{"formula": "In-doped wurtzite Al0.75Sc0.25N with In on 2.08% of cation sites", "case": "zero external stress, random alloy modelled by one Al35Sc12InN48 SQS", "xc": "r²SCAN+rVV10", "mean Bader charge on Al atoms [e]": 2.49, "mean Bader charge on Sc atoms [e]": 1.88, "mean Bader charge on In atoms [e]": 1.52, "mean Bader charge on N atoms [e]": -2.32}
{"formula": "P42/nmc tetragonal Hf0.5Zr0.5O2, Al on 12.5% of cation sites, compensating O vacancies on 3.12% of O sites", "case": "zero external stress, random alloy modelled by one Hf14Zr14Al4O62 SQS", "xc": "r²SCAN+rVV10", "remark": "the tetragonal cell is distorted, and is tetragonal only on average", "mean Bader charge on Al atoms [e]": 2.58, "mean Bader charge on Hf atoms [e]": 2.73, "mean Bader charge on Zr atoms [e]": 2.69, "mean Bader charge on O atoms [e]": -1.39}
{"formula": "P42/nmc tetragonal ZrO2, Al on 6.25% of cation sites, compensating O vacancies on 1.56% of O sites", "case": "film constrained in plane to the (111) net of the polar phase, biaxially strained by +2%, own lowest-energy orientation, alloy modeled by one Zr30Al2O63 SQS", "xc": "r²SCAN+rVV10", "remark": "the tetragonal cell is distorted, and is tetragonal only on average", "mean Bader charge on Al atoms [e]": 2.58, "mean Bader charge on Zr atoms [e]": 2.69, "mean Bader charge on O atoms [e]": -1.36}
{"formula": "tetragonal Hf0.5Zr0.5O2 in P42/nmc with Al at 6.25% and Ge at 3.12% of the cation sites and O vacancies at 1.56% of the O sites for charge neutrality", "case": "zero external stress, random alloy modelled by one Zr15Hf14Al2GeO63 SQS", "xc": "r²SCAN+rVV10", "remark": "the tetragonal cell is distorted, and is tetragonal only on average", "mean Bader charge on Al atoms [e]": 2.58, "mean Bader charge on Hf atoms [e]": 2.73, "mean Bader charge on Zr atoms [e]": 2.69, "mean Bader charge on Ge atoms [e]": 2.53, "mean Bader charge on O atoms [e]": -1.37}
{"formula": "sphalerite-type AlN with 12.5% Zn occupancy of the cation sites and a compensating vacancy fraction of 4.17% on the N sites", "case": "zero external stress, random alloy modelled by one Al42Zn6N46 SQS", "xc": "r²SCAN+rVV10", "mean Bader charge on Al atoms [e]": 2.48, "mean Bader charge on Zn atoms [e]": 1.01, "mean Bader charge on N atoms [e]": -2.40}
{"formula": "La-doped wurtzite Al0.67Sc0.33N with La on 8.33% of cation sites", "case": "(0001) film, equibiaxial strain -1%, one SQS realization, cell contents Al28Sc16La4N48", "xc": "r²SCAN+rVV10", "mean Bader charge on Al atoms [e]": 2.49, "mean Bader charge on Sc atoms [e]": 1.87, "mean Bader charge on La atoms [e]": 1.79, "mean Bader charge on N atoms [e]": -2.22}
{"formula": "calcium- and titanium-codoped wurtzite AlN, with 16.7% and 16.7% of cation sites occupied, respectively", "case": "zero external stress, random alloy modelled by one Al32Ca8Ti8N48 SQS", "xc": "r²SCAN+rVV10", "mean Bader charge on Al atoms [e]": 2.49, "mean Bader charge on Ca atoms [e]": 1.43, "mean Bader charge on Ti atoms [e]": 2.02, "mean Bader charge on N atoms [e]": -2.23}
{"formula": "monoclinic (P21/c) ZrO2 with Al on 12.5% of the cation sites and compensating vacancies on 3.12% of the O sites, with the dopants filling adjacent cation planes in turn, normal to the polar phase's a axis", "case": "Zr28Al4O62 cell at its equilibrium lattice parameters", "xc": "r²SCAN+rVV10", "mean Bader charge on Al atoms [e]": 2.59, "mean Bader charge on Zr atoms [e]": 2.68, "mean Bader charge on O atoms [e]": -1.38}
{"formula": "layered hexagonal polymorph of Al0.67Sc0.33N (kept unbuckled) with beryllium on 18.8% of the metal sites and 6.25% of the nitrogen sites vacant for charge balance", "case": "zero external stress, random alloy modelled by one Al23Sc16Be9N45 SQS", "xc": "r²SCAN+rVV10", "mean Bader charge on Al atoms [e]": 2.50, "mean Bader charge on Sc atoms [e]": 1.87, "mean Bader charge on Be atoms [e]": 1.73, "mean Bader charge on N atoms [e]": -2.29}
{"formula": "cubic zinc-blende Al0.67Sc0.33N with 4.17% of the cations substituted by In", "case": "zero external stress, random alloy modelled by one Al30Sc16In2N48 SQS", "xc": "r²SCAN+rVV10", "mean Bader charge on Al atoms [e]": 2.48, "mean Bader charge on Sc atoms [e]": 1.87, "mean Bader charge on In atoms [e]": 1.47, "mean Bader charge on N atoms [e]": -2.23}
{"formula": "wurtzite AlN with Ca on 4.17% of the cation sites and Zr on 4.17% of the cation sites", "case": "stress-free, one quasi-random Al44Ca2Zr2N48 cell", "xc": "r²SCAN+rVV10", "mean Bader charge on Al atoms [e]": 2.50, "mean Bader charge on Ca atoms [e]": 1.42, "mean Bader charge on Zr atoms [e]": 2.31, "mean Bader charge on N atoms [e]": -2.44}
{"formula": "rock salt Al0.75Sc0.25N with P on 8.33% of the anion sites", "case": "zero external stress, random alloy modelled by one Al36Sc12P4N44 SQS", "xc": "r²SCAN+rVV10", "mean Bader charge on Al atoms [e]": 2.50, "mean Bader charge on Sc atoms [e]": 1.88, "mean Bader charge on N atoms [e]": -2.36, "mean Bader charge on P atoms [e]": -2.19}
{"formula": "ZB AlN containing 25% calcium and 25% silicon (cation basis)", "case": "zero external stress, random alloy modelled by one Al24Ca12Si12N48 SQS", "xc": "r²SCAN+rVV10", "mean Bader charge on Al atoms [e]": 2.48, "mean Bader charge on Si atoms [e]": 3.10, "mean Bader charge on Ca atoms [e]": 1.42, "mean Bader charge on N atoms [e]": -2.37}
{"formula": "zinc and tantalum co-doped AlN, hexagonal BN-like polymorph with planarity enforced, 16.7% and 8.33% of cation sites respectively", "case": "zero external stress, random alloy modelled by one Al36Zn8Ta4N48 SQS", "xc": "r²SCAN+rVV10", "mean Bader charge on Al atoms [e]": 2.52, "mean Bader charge on Zn atoms [e]": 1.16, "mean Bader charge on Ta atoms [e]": 2.57, "mean Bader charge on N atoms [e]": -2.30}
{"formula": "polar orthorhombic (Pca21) HfO2 with Al on 3.12% of the cation sites and Nb on 3.12% of the cation sites", "case": "stress-free, one quasi-random Hf30AlNbO64 cell", "xc": "r²SCAN+rVV10", "mean Bader charge on Al atoms [e]": 2.60, "mean Bader charge on Hf atoms [e]": 2.73, "mean Bader charge on Nb atoms [e]": 2.88, "mean Bader charge on O atoms [e]": -1.37}
{"formula": "Lu-doped wurtzite AlN with Lu on 33.3% of cation sites", "case": "(0001) film, equibiaxial strain -3%, one SQS realization, cell contents Al32Lu16N48", "xc": "r²SCAN+rVV10", "mean Bader charge on Al atoms [e]": 2.49, "mean Bader charge on Lu atoms [e]": 1.90, "mean Bader charge on N atoms [e]": -2.29}
{"formula": "calcium- and hafnium-codoped wurtzite Al0.67Sc0.33N, with 8.33% and 8.33% of cation sites occupied, respectively", "case": "zero external stress, random alloy modelled by one Al24Sc16Hf4Ca4N48 SQS", "xc": "r²SCAN+rVV10", "mean Bader charge on Al atoms [e]": 2.49, "mean Bader charge on Sc atoms [e]": 1.88, "mean Bader charge on Hf atoms [e]": 2.32, "mean Bader charge on Ca atoms [e]": 1.43, "mean Bader charge on N atoms [e]": -2.18}
{"formula": "zinc blende Al0.67Sc0.33N with Ca on 18.8% of the cation sites and compensating vacancies on 6.25% of the N sites", "case": "stress-free, one quasi-random Al23Sc16Ca9N45 cell", "xc": "r²SCAN+rVV10", "mean Bader charge on Al atoms [e]": 2.46, "mean Bader charge on Sc atoms [e]": 1.84, "mean Bader charge on Ca atoms [e]": 1.42, "mean Bader charge on N atoms [e]": -2.19}
{"formula": "Y-doped wurtzite AlN with Y on 8.33% of cation sites", "case": "(0001) film, equibiaxial strain 0%, one SQS realization, cell contents Al44Y4N48", "xc": "r²SCAN+rVV10", "mean Bader charge on Al atoms [e]": 2.50, "mean Bader charge on Y atoms [e]": 1.97, "mean Bader charge on N atoms [e]": -2.45}
{"formula": "In-doped wurtzite Al0.83Sc0.17N with In on 12.5% of cation sites", "case": "zero external stress, random alloy modelled by one Al34Sc8In6N48 SQS", "xc": "r²SCAN+rVV10", "mean Bader charge on Al atoms [e]": 2.49, "mean Bader charge on In atoms [e]": 1.54, "mean Bader charge on Sc atoms [e]": 1.89, "mean Bader charge on N atoms [e]": -2.27}
{"formula": "Y-substituted Al0.67Sc0.33N in the layered hexagonal phase, kept flat, with Y at 12.5% cation-site occupancy", "case": "zero external stress, random alloy modelled by one Al26Sc16Y6N48 SQS", "xc": "r²SCAN+rVV10", "mean Bader charge on Al atoms [e]": 2.50, "mean Bader charge on Sc atoms [e]": 1.88, "mean Bader charge on Y atoms [e]": 1.95, "mean Bader charge on N atoms [e]": -2.22}
{"formula": "rock salt AlN with compensating vacancies on 2.08% of the cation sites and compensating vacancies on 2.08% of the N sites", "case": "Al47N47 cell at its equilibrium lattice parameters", "xc": "r²SCAN+rVV10", "mean Bader charge on Al atoms [e]": 2.54, "mean Bader charge on N atoms [e]": -2.54}
{"formula": "Lu-doped wurtzite Al0.75Sc0.25N with Lu on 4.17% of cation sites", "case": "zero external stress, random alloy modelled by one Al34Sc12Lu2N48 SQS", "xc": "r²SCAN+rVV10", "mean Bader charge on Al atoms [e]": 2.49, "mean Bader charge on Sc atoms [e]": 1.89, "mean Bader charge on Lu atoms [e]": 1.93, "mean Bader charge on N atoms [e]": -2.32}
{"formula": "rs-AlN with 16.7 cation% Zn and 16.7 cation% Ti", "case": "zero external stress, random alloy modelled by one Al32Zn8Ti8N48 SQS", "xc": "r²SCAN+rVV10", "mean Bader charge on Al atoms [e]": 2.54, "mean Bader charge on Ti atoms [e]": 2.10, "mean Bader charge on Zn atoms [e]": 1.21, "mean Bader charge on N atoms [e]": -2.24}